Calculated properties

[r2SCAN] Ag₂CdSeSiTe₃ [#8]: electronic permittivity = 8.81